Calculations on a Hg-for-Zr substitution (HgZr) in monoclinic zirconium dioxide (space group #14) (spin state with total moment 0 μB for defect charge +2 and 1 μB for defect charge +1) with DD-r²SCAN (remark: the host also self-traps holes; such values missed their lab check) yield a vertical photoionization energy (hole release from charge +2) of 2.08 eV.
Calculations on the reaction triazole → C2H2N3* + H* (by N-H scission; triazole = 1,2,4-triazole) on clean Cu(111) (cell footprint 0.88 nm²) with rev-vdW-DF2//r²SCAN+rVV10 (remark: not checked against measurements) yield a reaction energy (from the separated reactants to the adsorbed products) of -0.82 eV.
With scalar-relativistic r²SCAN, we obtain for an isolated Na⁰–Al⁰ atom pair (positive sign corresponds to δ+ on Al, lowest electronic state obtained) a dipole moment (0.1 Å apart) of -0.35 D, a dipole moment (0.125 Å apart) of -0.69 D, a dipole moment (0.15 Å apart) of -0.90 D, a dipole moment (0.2 Å apart) of -1.20 D, a dipole moment (0.25 Å apart) of -1.46 D and a dipole moment (0.3 Å apart) of -1.70 D.
With rev-vdW-DF2, we obtain for I in place of one Si atom 0.5 Å below the Si-terminated tetragonal WSi2(112) surface (I relaxes off the site) a height of I above the clean surface's top atoms of 1.18 Å, a displacement of I from the lattice site of 1.99 Å, a distance from I to the nearest Si of 2.63 Å, a distance from I to the nearest W of 2.88 Å, a Bader charge of I of -0.36 e and a largest displacement of a host atom of 0.55 Å.
Calculations on an inhibitor layer of 1,3-dimethylimidazol-2-ylidene (bound by IMe → C5H7N2* + ½ H2) on clean Mo(110) (cell footprint 1.54 nm²) with r²SCAN+rVV10 (remark: this method missed its lab check on layers' densities and losses) yield a reaction energy per added molecule (from 0 to 0.7 per nm²) of -3.37 eV, a reaction energy per added molecule (from 0.7 to 1.3 per nm²) of -3.13 eV, a reaction energy per added molecule (from 1.3 to 2 per nm²) of -2.66 eV, a reaction energy per added molecule (from 2 to 2.6 per nm²) of -2.03 eV and a reaction energy per added molecule (from 2.6 to 3.3 per nm²) of -0.51 eV.
Calculations on the interface formed by the (0001) surface of hcp ruthenium and the (111) surface of fcc iridium (the lowest in energy of 3 small samples, listed from the bottom up, strained by up to 0.3%, close-packed rows parallel, with about 25% of the atoms exchanged at random between the two interfacial planes) with r²SCAN + Landauer transport (remark: this method missed its lab check on sharp joins of pure metals; the mixing is imposed, and needn't be stable) yield a specific resistance of 0.310 fΩ m², a mean electron reflection probability (incident from the lower Ru) of 31.8 %, a mean electron reflection probability (incident from the upper Ir) of 39.5 % and a Landauer conductance per area of 1.150 ×10¹⁵ S/m².
Calculations on an O atom (bonded to 3 In and 1 Ga; 3.48 Å from the defect) at an O vacancy (charge 0; the missing O was bonded to 1 In, 1 Ga and 1 Zn; nearest metals Zn at 1.7 Å, Ga at 1.7 Å, In at 2.5 Å, Ga at 2.6 Å and In at 2.9 Å) in amorphous InGaZnO4 with r²SCAN (remark: such values missed their lab check; a learned potential made the glass; includes a lasting rearrangement of the glass; the sign means little, as η is near 1) yield a quadrupole coupling C_Q of ¹⁷O of -2.40 MHz and a field-gradient asymmetry η of 0.92.
Calculations on orthorhombic Pca2_1 ZrO2 with La and Si on 12.5% and 6.25% of the cation sites and compensating V_O on 3.12% of the O sites (cell and ions relaxed to zero stress, single Zr26La4Si2O62 SQS cell, single-domain state, 1 along the long axis, 3 along P measured from the fluorite phase) with GGA-PBEsol (remark: not checked against measurements; the polar phase is strongly distorted) yield a piezoelectric constant d31 of -8.2 pm/V, a piezoelectric constant d32 of 1.5 pm/V, a piezoelectric constant d15 of -0.2 pm/V and a piezoelectric constant d24 of 14.6 pm/V.